Q: What does r2SCAN meta-GGA give for a-InGaZnO (In:Ga:Zn = 2:2:1) with one O atom replaced by N (q = -1 (N³⁻), N–Ga 1.88 Å, N–Ga 1.89 Å, N–In 2.22 Å, N–In 2.29 Å) (remark: a learned potential made the glass)?
A: The highest harmonic frequency from a partial Hessian of the defect atoms only is 743 1/cm and the QTAIM charge of that N atom is -1.62 e.

Q: What does r2SCAN meta-GGA give for a-InGaZnO (In:Ga:Zn = 3:1:1) with one O atom replaced by F (net charge +1, twofold-coordinated fluoride, F–In distances 2.09 and 2.18 Å) (remark: a learned potential made the glass; it settled at another place or with other bonds)?
A: The highest harmonic frequency from a partial Hessian of the defect atoms only is 438 1/cm and the QTAIM charge of that F atom is -0.79 e.

Task: estimate the r2SCAN meta-GGA result for the chlorine-on-oxygen substitutional defect in InGaZnO4 (amorphous, 270 K/ps cooling) (charge +1, as a chloride ion, with Cl bonded to Zn at 2.25 Å, Zn at 2.50 Å) (remark: a learned potential made the glass).
Answer: highest harmonic frequency from a partial Hessian of the defect atoms only 287 1/cm and QTAIM charge of that Cl atom -0.65 e

Q: What does r2SCAN meta-GGA give for Cl at an interstitial site in amorphous In-Ga oxide (In:Ga = 1:2 at. ratio) (charge -1, as a chloride ion, with Cl bonded to Ga at 2.45 Å, In at 2.84 Å, In at 2.99 Å) (remark: a learned potential made the glass)?
A: The highest harmonic frequency from a partial Hessian of the defect atoms only is 244 1/cm and the QTAIM charge of that Cl atom is -0.69 e.

Q: What does r2SCAN meta-GGA give for interstitial O in amorphous In-Ga-Zn oxide (In:Ga:Zn = 3:2:1) (charge -2, as an oxide ion, with O bonded to Ga at 1.89 Å, Ga at 1.97 Å, In at 2.12 Å) (remark: a learned potential made the glass)?
A: The highest harmonic frequency from a partial Hessian of the defect atoms only is 555 1/cm.